First-principles data

* ZrMn<sub>6</sub>Fe<sub>6</sub> (space group Cm): DFT-r2SCAN electrons per atom (filled shells, Zr 4d) 3.1, band centre from the Fermi level (filled shells, Zr 4d) -2.17 eV, electrons per atom (filled shells, Mn 3d) 5.7, band centre from the Fermi level (filled shells, Mn 3d) -2.83 eV, electrons per atom (filled shells, Fe 3d) 6.8, band centre from the Fermi level (filled shells, Fe 3d) -2.47 eV
* La<sub>8</sub>Bi<sub>3</sub>Sb<sub>3</sub> (space group C2): r2SCAN+rVV10 electrons per atom (filled shells, Bi 6p) 3.6, band centre from the Fermi level (filled shells, Bi 6p) -2.46 eV, electrons per atom (filled shells, Sb 5s) 1.5, band centre from the Fermi level (filled shells, Sb 5s) -9.32 eV, electrons per atom (filled shells, Sb 5p) 3.6, band centre from the Fermi level (filled shells, Sb 5p) -2.60 eV
* Hf<sub>3</sub>NbV<sub>8</sub> (space group R3m): DFT-r2SCAN electrons per atom (filled shells, Hf 5d) 3.1, band centre from the Fermi level (filled shells, Hf 5d) -1.29 eV, electrons per atom (filled shells, Nb 4d) 4.3, band centre from the Fermi level (filled shells, Nb 4d) -1.32 eV, electrons per atom (filled shells, V 3d) 4.0, band centre from the Fermi level (filled shells, V 3d) -1.13 eV
* Ca<sub>2</sub>NF (space group Fd-3m): DFT-r2SCAN electrons per atom (filled shells, N 2p) 4.9, band centre from the valence band top (filled shells, N 2p) -0.51 eV, electrons per atom (filled shells, F 2p) 5.8, band centre from the valence band top (filled shells, F 2p) -6.32 eV
* ordered Sr<sub>1.5</sub>Ca<sub>1.5</sub>Ag<sub>2</sub> (space group Amm2): DFT-r2SCAN electrons per atom (filled shells, Ag 4d) 9.9, band centre from the Fermi level (filled shells, Ag 4d) -5.01 eV
* Ba<sub>2</sub>SbCl (space group Pnma): r2SCAN+rVV10 electrons per atom (filled shells, Cl 3p) 5.8, band centre from the valence band top (filled shells, Cl 3p) -5.28 eV
* Gd<sub>5</sub>O<sub>4</sub>(TeO<sub>3</sub>)<sub>2</sub>I<sub>3</sub> (space group C2/m): DFT-r2SCAN electrons per atom (filled shells, Te 5p) 2.0, band centre from the valence band top (filled shells, Te 5p) -5.08 eV, electrons per atom (filled shells, I 5p) 5.4, band centre from the valence band top (filled shells, I 5p) -1.30 eV, electrons per atom (filled shells, O 2p) 4.9, band centre from the valence band top (filled shells, O 2p) -3.01 eV
* Fr2VI6 (space group R-3m): r2SCAN+U+rVV10 electrons per atom (filled shells, V 3d) 3.5, band centre from the Fermi level (filled shells, V 3d) -1.49 eV, electrons per atom (filled shells, I 5p) 5.4, band centre from the Fermi level (filled shells, I 5p) -1.36 eV
* La<sub>2</sub>ZnGa (space group P4/mmm): DFT-r2SCAN electrons per atom (filled shells, La 5d) 2.4, band centre from the Fermi level (filled shells, La 5d) -1.70 eV, electrons per atom (filled shells, La 4f) 0.2, band centre from the Fermi level (filled shells, La 4f) -0.93 eV, electrons per atom (filled shells, Zn 3d) 9.9, band centre from the Fermi level (filled shells, Zn 3d) -7.21 eV
* Sr<sub>2</sub>Ni<sub>4</sub>Ga<sub>3</sub> (space group Cmce): DFT-r2SCAN electrons per atom (filled shells, Ni 3d) 9.0, band centre from the Fermi level (filled shells, Ni 3d) -1.71 eV, electrons per atom (filled shells, Ga 4s) 1.4, band centre from the Fermi level (filled shells, Ga 4s) -6.60 eV, electrons per atom (filled shells, Ga 4p) 2.6, band centre from the Fermi level (filled shells, Ga 4p) -2.76 eV
* Sr<sub>3</sub>La<sub>3</sub>Au<sub>4</sub> (space group Amm2): DFT-r2SCAN electrons per atom (filled shells, La 5d) 2.4, band centre from the Fermi level (filled shells, La 5d) -1.89 eV, electrons per atom (filled shells, La 4f) 0.1, band centre from the Fermi level (filled shells, La 4f) -2.03 eV, electrons per atom (filled shells, Au 5d) 9.7, band centre from the Fermi level (filled shells, Au 5d) -4.87 eV
* LiLaOTe (space group P4/nmm): DFT-r2SCAN electrons per atom (filled shells, Te 5s) 1.7, band centre from the valence band top (filled shells, Te 5s) -10.00 eV, electrons per atom (filled shells, Te 5p) 5.0, band centre from the valence band top (filled shells, Te 5p) -1.50 eV
* Ba<sub>2</sub>CuO<sub>2</sub>F<sub>2</sub> (space group I4/mmm): r2SCAN+U electrons per atom (filled shells, F 2p) 5.8, band centre from the valence band top (filled shells, F 2p) -3.57 eV
* LaCo<sub>5</sub>P<sub>3</sub> (space group Cmcm): DFT-r2SCAN electrons per atom (filled shells, P 3p) 3.7, band centre from the Fermi level (filled shells, P 3p) -5.15 eV
* Rh<sub>2</sub>TaIn (space group P4/mmm): DFT-r2SCAN electrons per atom (filled shells, In 5p) 2.2, band centre from the Fermi level (filled shells, In 5p) -4.10 eV
* Y<sub>4</sub>GeSb<sub>2</sub>As (space group P2/m): r2SCAN+rVV10 electrons per atom (filled shells, Y 4d) 2.0, electrons per atom (filled shells, Ge 4s) 1.4, band centre from the Fermi level (filled shells, Ge 4s) -7.49 eV, electrons per atom (filled shells, Ge 4p) 3.2, band centre from the Fermi level (filled shells, Ge 4p) -1.04 eV, electrons per atom (filled shells, Sb 5s) 1.5